First-principles data

Task: estimate the r²SCAN+rVV10 result for Bi2Ba4O (space group #107).
Answer: density 6.29 g/cm³, energy above competing phases -60 meV/atom and cohesive energy 4.14 eV/atom

Q: What does HSE06+D3 give for ZrIn16Sc15S48 (space group #1)?
A: The density is 3.85 g/cm³ and the energy above competing phases is 61 meV/atom.

Task: estimate the r2SCAN result for kyawthuite (bismuth antimonate).
Answer: density 8.31 g/cm³, energy above competing phases -73 meV/atom and cohesive energy 4.21 eV/atom

Q: What does HSE06 give for Ta12CuAg3O32 (space group #3) (spin polarisation off)?
A: The density is 9.57 g/cm³.

Q: What does r2SCAN give for ZnCu2GeSeS3 (space group #8)?
A: The density is 4.74 g/cm³, the energy above competing phases is 11 meV/atom and the cohesive energy is 3.58 eV/atom.

Q: What does PBEsol give for Zn3LaGe (space group #63)?
A: The density is 7.26 g/cm³, the energy above competing phases is -13 meV/atom and the states at Fermi level is 0.32 per eV per atom.

Q: What does HSE06+D3 give for Sc15In16HfS48 (space group P1)?
A: The density is 3.93 g/cm³ and the energy above competing phases is 66 meV/atom.

Q: What does r2SCAN give for V3YO9 (space group #20)?
A: The density is 3.38 g/cm³, the energy above competing phases is 63 meV/atom and the cohesive energy is 6.15 eV/atom.

Task: estimate the r2SCAN result for RhAgTe4 (space group #10).
Answer: density 7.36 g/cm³, energy above competing phases 20 meV/atom, cohesive energy 3.14 eV/atom and states at Fermi level 0.32 per eV per atom

Task: estimate the r2SCAN result for Ca6PbO8 (space group Fm-3m).
Answer: density 4.34 g/cm³, energy above competing phases 25 meV/atom and cohesive energy 5.33 eV/atom

Task: estimate the r2SCAN result for Hf4PdAu (space group P4/mmm).
Answer: density 14.23 g/cm³, cohesive energy 5.98 eV/atom and states at Fermi level 0.626 per eV per atom

Task: estimate the r2SCAN result for Al5RhSc (space group #123).
Answer: density 3.98 g/cm³, energy above competing phases 0 meV/atom, cohesive energy 4.59 eV/atom and states at Fermi level 0.30 per eV per atom

Task: estimate the vdW-DF3-opt2 result for 2H-tantalum diselenide (space group #194).
Answer: density 8.51 g/cm³, energy above competing phases 6 meV/atom and states at Fermi level 0.93 per eV per atom
In the lab, it shows a density of 8.66 g/cm³ (2H).

Task: estimate the r2SCAN result for Ni2Mg3Si2 (space group #71).
Answer: density 3.77 g/cm³, energy above competing phases 225 meV/atom, cohesive energy 3.56 eV/atom and states at Fermi level 0.36 per eV per atom

Task: estimate the r2SCAN result for Cd3Sc (space group #194).
Answer: density 7.52 g/cm³, energy above competing phases -26 meV/atom, cohesive energy 2.05 eV/atom and states at Fermi level 0.56 per eV per atom

Q: What does r2SCAN give for Rh4Sb3Te5 (space group #146)?
A: The density is 8.71 g/cm³, the energy above competing phases is 15 meV/atom, the cohesive energy is 3.92 eV/atom and the states at Fermi level is 0.38 per eV per atom.